DFT results

Compound; Space group; Case; Theory; Remark; Result
PtNi3O6; R3; +2% biaxial strain in the (0001) plane; PBEsol; -; "max. atomic spin moment ms 1.263 Bohr magnetons; strain energy 7.482 meV/atom; average in-plane stress (tensile positive) 6.285 GPa"
cubic MgPtIn; F4̄3m; -; optPBE-vdW; without LO-TO splitting; highest optical phonon frequency at Γ 219 cm⁻¹
rhombohedral In₃Al₂As₅; R3m; external pressure of 1 GPa; LDA; -; mean atomic volume 25.1 Å^3/atom
tetragonal LiNaAl₂S₄; I4̄; -; PBEsol; -; ΔEf -1.24 eV atom⁻¹
trigonal K₂InScS₄; P3̄m1; -; r²SCAN; -; direction-averaged hole mass mh (harmonic mean) 0.615 mₑ
monoclinic Mg₄CdZnO₆; C2/m; -; CAM-B3LYP; -; theoretical smallest valence-to-conduction band gap at the same k-point 7.575 eV
Ru2NiAl3; P4/mmm; -; PBEsol; -; lowest zone-centre optic mode frequency (negative when imaginary) 126.0 cm⁻¹
tetragonal Co₄Pd₅; I4/mmm; -; PBEsol; -; bulk elastic modulus 205 GPa
tetragonal InMg; P4/mmm; -; PBEsol; without LO-TO splitting; highest optical phonon frequency at Γ 200 cm⁻¹
tetragonal PdCuBiO; P4/nmm; -; PBEsol; -; lowest zone-centre optic mode frequency (negative when imaginary) 37.29 cm⁻¹
tetragonal ZnP₂; I4₁22; -; PET-MAD-S 1.6 (machine-learned potential); without LO-TO splitting; highest optical phonon frequency at Γ 458 cm⁻¹
LaSiAl; P63/mmc; on the lattice of LaGaAl; PBEsol; -; "average nearest-neighbor distance ⟨dNN⟩ 2.779 Å; average nearest-neighbor distance at the 3-coordinate Si site 2.505 Å"
LiPbP; P4/nmm; -; r²SCAN; -; effective mass of electrons 0.19 mₑ
tetragonal HfZrAg; P4/nmm; -; HSE06; without LO-TO splitting; highest optical phonon frequency at Γ 169 cm⁻¹
rhombohedral HgCd₄SSe₄; R3m; -; r²SCAN; without LO-TO splitting; highest optical phonon frequency at Γ 274 cm⁻¹
TeSe3O12; P2; +4.5% shear strain between [001] and [010]; r²SCAN; -; theoretical energy band gap 1.63 eV
KLaSn2O6; C2/m; -; PBEsol; -; bulk elastic modulus 88 GPa
orthorhombic Al₃PAs₂; Imm2; -; optB86b-vdW; -; ΔEf -0.54 eV atom⁻¹
Ca2Pd3Ga; R-3m; -; PBEsol; -; "ρ0λ within the basal plane 20.85 10⁻¹⁶ Ω m²; c-axis resistivity scaling figure of merit (ρ0λ) 10.32 10⁻¹⁶ Ω m²; ν_VRH 0.326; aggregate compressional wave velocity VP 4.607 km s⁻¹; isotropic aggregate VS 2.341 km s⁻¹; θD^el 296.4 K"
cubic Al₃InN₄; P4̄3m; -; RPA@r²SCAN; -; mixing energy relative to AlN and InN in the F4̄3m structure 57.35 meV/atom
tetragonal SrCa₃S₄; P4/mmm; -; WC; -; mean atomic volume 23.6 Å^3/atom
monoclinic CsRb₅Au₄I₂; C2; -; r²SCAN; doubtful; direction-averaged hole mass mh (harmonic mean) 3.015 mₑ
GeSe; Pmmn; -; r²SCAN+rVV10; -; highest Γ-point phonon frequency of the simulation cell 150.5 cm⁻¹
monoclinic PSeCl; P2₁/m; -; optB88-vdW; -; direction-averaged hole mass mh (harmonic mean) 1.063 mₑ
monoclinic PbZn₂HgSe₂Te₂; Cm; -; PBEsol; -; lowest zone-centre optic mode frequency (negative when imaginary) 21.51 cm⁻¹
orthorhombic Zn₃CdSe₄; Amm2; -; PBEsol; without LO-TO splitting; highest optical phonon frequency at Γ 227 cm⁻¹
rhombohedral NaLuBi₂O₆; R3; -; AK13; -; direction-averaged hole mass mh (harmonic mean) 1.857 mₑ
monoclinic In₂ZrF₆; C2/m; uniaxially strained by -2% along [100]; HSE06; -; theoretical energy band gap 3.44 eV
PdPtZn10; C2/m; -; rev-vdW-DF2; doubtful: it includes the strain energy of another functional's geometry; mixing energy relative to PdZn₅ and PtZn₅ in the Cmmm structure -0.403 meV/atom
orthorhombic ZrNbCN; Pmma; -; r²SCAN+rVV10; doubtful: it includes the strain energy of another functional's geometry; ΔEf -1.28 eV atom⁻¹
MoSi2-type Ti2Pd; I4/mmm; -2.25% uniaxial strain along [100]; EAM (force field); -; "strain energy 0.447 meV/atom; uniaxial stress σ (positive in tension) -0.378 GPa"
CdHg3O4; Pm; +1% biaxial strain in the (010) plane; LDA; -; theoretical energy band gap 0.29 eV